At the HSE06 level, YPd₃P [I4mm, No. 107] shows a ΔH_f of -1.03 eV atom⁻¹.
At the HSE06 level, InAl₅As₄Sb₂ [P3m1, No. 156] (remark: doubtful: it includes the strain energy of another functional's geometry) shows a ΔH_f of -0.42 eV atom⁻¹.
According to r²SCAN, ZrAgGa [F-43m, No. 216] has a ΔH_f of -0.18 eV atom⁻¹.
According to GGA-PBEsol, Au₃Ag₂ [C2/m, No. 12] has a ΔH_f of -0.05 eV atom⁻¹.
According to r²SCAN+rVV10, CdZn₃S₃Se [R3m, No. 160] has a ΔH_f of -0.91 eV atom⁻¹.
According to r²SCAN+D3(BJ), VMo₂S₅Se [P3m1, No. 156] has a ΔH_f of -1.02 eV atom⁻¹.
At the vdW-DF-cx level, scandium oxysulfide [P-3m1, No. 164] shows a ΔH_f of -3.37 eV atom⁻¹. Measurements on Sc2O2S (hexagonal, P63/mmc) find a formation enthalpy of -1828 kJ/mol (298 K).
At the SevenNet-l3i5 (machine-learned potential) level, ScPd₂Si₂ [I4/mmm, No. 139] shows a ΔH_f of -0.82 eV atom⁻¹.
At the rMS-RPBEl level, Mg3ZnO4 [P3m1] shows a ΔH_f of -2.19 eV atom⁻¹.
At the HSE06 level, Hf₄PtCu [P4/mmm, No. 123] shows a ΔH_f of -0.47 eV atom⁻¹.
At the SOGGA level, KLi2CuO2 [I4/mmm] shows a ΔH_f of -1.25 eV atom⁻¹.
At the rSCAN level, SrCaAuSb [F-43m, No. 216] shows a ΔH_f of -1.02 eV atom⁻¹.
According to LDA, Mo₂RhPt [Pmmm, No. 47] has a ΔH_f of -0.29 eV atom⁻¹.
According to MS-B86bl, CaLaCuGa [F-43m, No. 216] has a ΔH_f of -0.30 eV atom⁻¹.
According to r²SCAN+SOC, ZrMo₂N₃ [P4/nmm, No. 129] has a ΔH_f of -0.78 eV atom⁻¹.
According to r²SCAN, Sc₂InYN₄ [Cmmm, No. 65] has a ΔH_f of -1.54 eV atom⁻¹.
According to GAM, Zn₃GaAlS₆ [R3m, No. 160] (remark: doubtful: it includes the strain energy of another functional's geometry) has a ΔH_f of -0.50 eV atom⁻¹.
At the r²SCAN level, YTiPO [P4/nmm, No. 129] shows a ΔH_f of -2.33 eV atom⁻¹.
According to HSE06, Pd₃Pt₂AuIn₆ [Immm, No. 71] has a ΔH_f of -0.59 eV atom⁻¹.
At the LAK level, W₂TaB₂ [P4/mbm, No. 127] shows a ΔH_f of -0.35 eV atom⁻¹.
At the HSE06+D3(BJ) level, Cu₂BrI [P4₂cm, No. 101] shows a ΔH_f of -0.38 eV atom⁻¹.
According to r²SCAN, Sn₂Sb₂Se₅ [Cm, No. 8] has a ΔH_f of -0.30 eV atom⁻¹. As measured, Sn2Sb2Se5 (phase not stated) has a formation enthalpy of -338.6 kJ/mol (298 K, EMF).
According to r²SCAN, lanthanum scandate [P6₃/mmc, No. 194] has a ΔH_f of -3.74 eV atom⁻¹.
According to GGA-PBEsol, Rh5Sn [Cmmm] has a ΔH_f of -0.16 eV atom⁻¹.
According to GGA-PBEsol, HfZrCN [Pmma, No. 51] has a ΔH_f of -1.33 eV atom⁻¹.
At the HSE06 level, Mg4Te3O [P-43m] shows a ΔH_f of -1.26 eV atom⁻¹.
According to GGA-PBEsol, half-Heusler LiAlGe has a ΔH_f of -0.30 eV atom⁻¹.
According to LDA, CuSnAsTe [R3m, No. 160] has a ΔH_f of 0.03 eV atom⁻¹.
At the optB86b-vdW level, GaAlB2N4 [Amm2] shows a ΔH_f of -0.91 eV atom⁻¹.
At the GGA-PBEsol level, TiCuZnSn [Pmmm] shows a ΔH_f of -0.24 eV atom⁻¹.
According to rSCAN, CaInGeH [P3m1, No. 156] has a ΔH_f of -0.40 eV atom⁻¹.
At the GGA-PBEsol level, TaNb₂Au₆ [R-3m, No. 166] shows a ΔH_f of -0.18 eV atom⁻¹.